Simulation summary

## trigonal ordered Mg₀.₂₅Zn₀.₇₅Te (space group P3m1, no. 156)
r²SCAN+D4 results
volume: 29 Å³ per atom

## Sr2FeO3H (space group Immm)
r²SCAN results
longitudinal speed of sound in a polycrystal: 5.984 km/s
transverse speed of sound in a polycrystal: 3.372 km/s
elastic Debye temperature: 476.7 K

## tetragonal SrO₂ (strontium peroxide) (space group I4/mmm, no. 139), at a pressure of 12 GPa
GGA-PBEsol results
hole mass (harmonic mean over directions): 2.167 m_e

## Ge5C7 (space group Cm), -2.4% biaxial strain in the (001) plane
rSCAN results
calculated band gap: 0.0 eV

## chalcopyrite cadmium silicon arsenide, -0.75% isotropic strain within the (100) plane
vdW-DF2 results
hole mass (harmonic mean over directions): 0.090 m_e

## tetragonal LuCu₂O₄ (space group I4₁/a, no. 88), +2% uniaxial deformation along [001], cell otherwise fixed
GGA-PBEsol results
density of states within about 0.4 eV of the Fermi level: 0.409 states/eV per atom
spin polarisation near the Fermi level: 26.87 %
largest spin moment on one atom: 0.220 μB
energy relative to the unstrained cell: 4.670 meV/atom
uniaxial stress, positive in tension: 7.411 GPa

## triclinic PdPtSe₂O₆ (space group P1̄, no. 2), uniaxial [001] strain of -2%
rev-vdW-DF2 results
mean electron effective mass: 1.48 electron masses

## triclinic RuN₄ (space group P1̄, no. 2)
HSE results
formation energy: 0.6 eV per atom